DFT results

* SiBr2I(a) → SiBr2(a) + I(a) on the Si-terminated (112) face of the tetragonal polymorph of WSi2: optB88-vdW//rev-vdW-DF2 (remark: the same calculation in rev-vdW-DF2 missed its lab check) activation barrier from the adsorbed reactant 0.21 eV
* the gas-phase ligand exchange TaF5 + Al(C2H5)3 → Ta(C2H5)F4 + Al(C2H5)2F: ωB97X-D3(BJ) Ta-F distance (reacting bond in the first reactant) 1.85 Å, Ta-F Mayer bond order (reacting bond in the first reactant) 1.07, Hirshfeld charge on the Ta in the first reactant 1.04 e, Al-C distance (reacting bond in the second reactant) 1.96 Å, Al-C Mayer bond order (reacting bond in the second reactant) 1.03, Hirshfeld charge on the Al in the second reactant 0.57 e
* (101) surface of α-cristobalite SiO2 with a single-silanol density of 4.9 nm⁻², C atom (bonded to 3 H and C; one of 8 alike) of intact adsorbed Hf(OiPr)4, coverage 0.61 per nm²: r2SCAN ΔSCF on r2SCAN+rVV10 geometries (remark: its lab check passed, but had no case like this; at best metastable, as a reacted form is lower) core-level C 1s binding energy (from the vacuum level of the adsorbate-free surface, calibrated to one measured line) 289.96 eV
* amorphous form of InGaZnO4, In atom (bonded to 4 O; to 5 O without the defect; 2.80 Å from the defect) at an O vacancy holding one H (charge +1; as H on metal; the missing O was bonded to 2 In, 1 Ga and 1 Zn; nearest metals Ga at 1.7 Å, In at 2.4 Å, Zn at 2.6 Å, In at 2.8 Å and Zn at 3.2 Å): r²SCAN (remark: such values missed their lab check, which had only other elements; a learned potential made the glass) quadrupole coupling C_Q of ¹¹⁵In -114 MHz, field-gradient asymmetry η 0.81
* alpha-Al2O3 (space group R-3c), Co on Al's site, charge -1, 3 unpaired electrons, no free-carrier scattering, averaged over directions: PBEsol (partly with r2SCAN force constants) + T-matrix and Boltzmann transport (remark: the same calculation in r2SCAN missed its lab check on dopants that give free carriers; the defect's scattering is probably a little low; leaves out scattering by the defect's spin or reorientation) lattice thermal conductivity at 300 K (1e17 defects/cm³) 36.5 W/(m K), lattice thermal conductivity at 300 K (1e18 defects/cm³) 36.4 W/(m K), lattice thermal conductivity at 300 K (1e19 defects/cm³) 35.5 W/(m K), lattice thermal conductivity at 300 K (1e20 defects/cm³) 30.2 W/(m K), lattice thermal conductivity at 300 K (1e21 defects/cm³) 18.2 W/(m K)
* a-TiO2 (4.1 OH/nm²), reaction O-H* + MoCl5 → O-MoCl4* + HCl at a full inhibitor layer of acetic acid (bound by AcOH + OH* → C2H3O2* + H2O; 4.1 per nm²), less one molecule per cell,, 1.46 nm² cell, gas at 10 Pa: transition-state theory on rev-vdW-DF2//r2SCAN+rVV10 (remark: not checked against measurements; from a constrained structure, not a true saddle; one patch of a glass that a learned potential made; with estimated vibrations) log10 of the net rate per site in s⁻¹, ignoring competing reactions (250 °C) 4.1, log10 of the net rate per site in s⁻¹, ignoring competing reactions (400 °C) 3.8, log10 of the net rate per site in s⁻¹, ignoring competing reactions (550 °C) 3.0
* (0001) surface of β-Si3N4 bearing 6.0 Si-H bonds and 6.0 NH groups per square nanometer, reaction Si-H* + SiMe3(NMe2) → Si-NMe2* + SiHMe3 (SiMe3(NMe2) = (dimethylamino)trimethylsilane), 1.50 nm² cell: rev-vdW-DF2//r2SCAN+rVV10 (remark: not checked against measurements) reaction energy (from the separated reactants to the adsorbed products) -0.50 eV, reaction energy (from the separated reactants to the separated products) -0.13 eV, desorption energy of the gaseous product 0.37 eV
* the gas-phase ligand exchange NiCl2 + AlH3 → NiHCl + AlH2Cl: collision-limit rate theory on PW6B95-D3(BJ)//ωB97X-D3(BJ) (remark: not checked against measurements; no saddle was found, and the real rate may be far lower; the pair may be trapped as a complex) log10 of an upper bound on the rate constant in cm³ molecule⁻¹ s⁻¹ (100 °C, high-pressure limit) -9.3, log10 of an upper bound on the rate constant in cm³ molecule⁻¹ s⁻¹ (200 °C, high-pressure limit) -9.3, log10 of an upper bound on the rate constant in cm³ molecule⁻¹ s⁻¹ (300 °C, high-pressure limit) -9.3, log10 of an upper bound on the rate constant in cm³ molecule⁻¹ s⁻¹ (400 °C, high-pressure limit) -9.2